Simulation summary

## Y0.35In0.65TaO4 (space group P2/c), statistically disordered mixed crystal
r2SCAN results
mean nearest neighbour distances (Y–O): 2.27 Å
mean nearest neighbour distances (In–O): 2.18 Å

## CaV0.75Sn0.25O3 (space group Pnma), statistically disordered mixed crystal
r2SCAN+U results
mean nearest neighbour distances (V–O): 1.94 Å
mean nearest neighbour distances (Sn–O): 2.04 Å

## CoNiMnSn (space group Fm-3m), statistically disordered mixed crystal
r2SCAN results
mean nearest neighbour distances (Co–Mn): 2.59 Å
mean nearest neighbour distances (Co–Sn): 2.60 Å
mean nearest neighbour distances (Ni–Mn): 2.61 Å
mean nearest neighbour distances (Ni–Sn): 2.60 Å

## Zn0.943Pb0.057Se (space group F-43m), statistically disordered mixed crystal
r2SCAN results
mean nearest neighbour distances (Zn–Se): 2.46 Å
mean nearest neighbour distances (Pb–Se): 2.87 Å

## Ni0.875Zn0.125WO4 (space group P2/c), statistically disordered mixed crystal
r2SCAN+U results
mean nearest neighbour distances (Ni–O): 2.07 Å
mean nearest neighbour distances (Zn–O): 2.09 Å

## Pb0.244Mg0.756Se (space group Fm-3m), random alloy
r2SCAN+rVV10 results
mean nearest neighbour distances (Pb–Se): 2.98 Å
mean nearest neighbour distances (Mg–Se): 2.78 Å

## Sb0.5Bi0.5 (space group R-3m), random alloy
r2SCAN+rVV10 results
mean nearest neighbour distances (Sb–Sb): 2.92 Å
mean nearest neighbour distances (Sb–Bi): 3.00 Å
mean nearest neighbour distances (Bi–Bi): 3.06 Å

## Ni0.25Mg0.75Ta2O6 (space group P42/mnm), statistically disordered mixed crystal
r2SCAN+U results
mean nearest neighbour distances (Ni–O): 2.09 Å
mean nearest neighbour distances (Mg–O): 2.09 Å

## Hg0.933Ti0.067Se (space group F-43m), statistically disordered mixed crystal
r2SCAN+rVV10 results
mean nearest neighbour distances (Hg–Se): 2.67 Å
mean nearest neighbour distances (Ti–Se): 2.52 Å

## Mo0.5Mn0.5B (space group Cmcm), statistically disordered mixed crystal
r2SCAN results
mean nearest neighbour distances (Mo–B): 2.32 Å
mean nearest neighbour distances (Mn–B): 2.27 Å

## Hf0.952Co0.048Se2 (space group P-3m1), statistically disordered mixed crystal
r2SCAN+rVV10 results
mean nearest neighbour distances (Hf–Se): 2.67 Å
mean nearest neighbour distances (Co–Se): 2.49 Å

## Ti1.167V3.833Se4 (space group I4/m), statistically disordered mixed crystal
r2SCAN results
mean nearest neighbour distances (Ti–Ti): 2.87 Å
mean nearest neighbour distances (Ti–V): 2.79 Å
mean nearest neighbour distances (Ti–Se): 2.64 Å
mean nearest neighbour distances (V–V): 2.78 Å
mean nearest neighbour distances (V–Se): 2.62 Å

## Mo0.487W0.513S2 (space group R3m), statistically disordered mixed crystal
r2SCAN+rVV10 results
mean nearest neighbour distances (Mo–S): 2.41 Å
mean nearest neighbour distances (W–S): 2.40 Å

## Ga1.75Rh0.25Se3 (space group Cc), random alloy
r2SCAN results
mean nearest neighbour distances (Ga–Se): 2.43 Å
mean nearest neighbour distances (Rh–Se): 2.40 Å

## CuB0.5Fe0.5S2 (space group I-42d), statistically disordered mixed crystal
r2SCAN results
mean nearest neighbour distances (B–S): 1.97 Å
mean nearest neighbour distances (Fe–S): 2.24 Å

## (Bi0.75Ru0.25)2Te3 (space group R-3m), statistically disordered mixed crystal
r2SCAN+rVV10 results
mean nearest neighbour distances (Bi–Te): 3.15 Å
mean nearest neighbour distances (Ru–Te): 2.73 Å

## InGaP (In content 24.6%) (space group F-43m), statistically disordered mixed crystal
r2SCAN+rVV10 results
mean nearest neighbour distances (In–P): 2.51 Å
mean nearest neighbour distances (Ga–P): 2.37 Å

## Sc0.875Mo0.125N (space group Fm-3m), statistically disordered mixed crystal
r2SCAN results
mean nearest neighbour distances (Sc–N): 2.23 Å
mean nearest neighbour distances (Mo–N): 2.22 Å

## La0.875Bi0.125VO4 (space group I41/amd), random alloy
r2SCAN results
mean nearest neighbour distances (La–O): 2.51 Å
mean nearest neighbour distances (Bi–O): 2.47 Å

## Mg0.5Mn0.5V2O4 (space group I41/a), random alloy
r2SCAN+U results
mean nearest neighbour distances (Mg–O): 1.98 Å
mean nearest neighbour distances (Mn–O): 2.03 Å

## Cr0.75Zn0.25Pt3 (space group Pm-3m), statistically disordered mixed crystal
r2SCAN results
mean nearest neighbour distances (Cr–Pt): 2.75 Å
mean nearest neighbour distances (Zn–Pt): 2.76 Å

## BaxCa1−xO (x = 0.631) (space group Fm-3m), randomly mixed alloy
r2SCAN results
mean nearest neighbour distances (Ba–O): 2.73 Å
mean nearest neighbour distances (Ca–O): 2.54 Å

## Lu2TiSnO7 (space group Fd-3m), random alloy
r2SCAN results
mean nearest neighbour distances (Ti–O): 1.95 Å
mean nearest neighbour distances (Sn–O): 2.04 Å

## SiGe (Ge content 62.7%) (space group Fd-3m), statistically disordered mixed crystal
r2SCAN results
mean nearest neighbour distances (Si–Si): 2.37 Å
mean nearest neighbour distances (Si–Ge): 2.41 Å
mean nearest neighbour distances (Ge–Ge): 2.45 Å